r2SCAN meta-GGA predicts that CoIrSi in Pnma has a magnetic moment of 0.46 μB/atom.

r²SCAN shifted to the HSE06 gap gives BaCaGe in P4/nmm a calculated onset above band gap of 0.01 eV, an onset of direct absorption at 10 per μm of 1.59 eV, a direct absorption at 589 nm of 37 per μm and an efficiency of an ideal solar cell 0.5 μm thick by direct absorption of 12.4 %.

r²SCAN+rVV10 gives NbVCSe2 in P3m1 a plasma frequency of 2.41 eV, a rms Fermi velocity of 4.16 ×10⁵ m/s, a resistivity times mean free path of 36.9 ×10⁻¹⁶ Ω m², a lowest plasma frequency of 0.66 eV, a highest plasma frequency of 2.91 eV and a resistivity times mean free path along best axis of 25.3 ×10⁻¹⁶ Ω m².

r2SCAN meta-GGA predicts that Y6CuZn5 in Immm has a wavelength (dip in reflectance) of 400 nm and a reflectance (dip in reflectance) of 44 %.

r²SCAN+rVV10 predicts that Hf4AsTe5 in C2/m has a mean Bader basin volume (Hf) of 14.9 Å³, a mean Bader basin volume (As) of 25.7 Å³ and a mean Bader basin volume (Te) of 36.0 Å³.

r2SCAN meta-GGA gives Ca4Pd2Ag in Cm an electrons per atom (filled shells, Pd 4d) of 9.7, a band centre from the Fermi level (filled shells, Pd 4d) of -2.89 eV, an electrons per atom (filled shells, Ag 4d) of 9.9 and a band centre from the Fermi level (filled shells, Ag 4d) of -5.20 eV.

r²SCAN+rVV10 gives Cr2AsTe6 in P-31m a magnetic moment of 0.00 μB/atom.

r2SCAN meta-GGA predicts that ZrCu2 in Cmcm has an absorption of a small sphere in water (400 to 700 nm) of 15 μm²/μm³ and an absorption of a small sphere in water (700 to 1350 nm) of 4.0 μm²/μm³.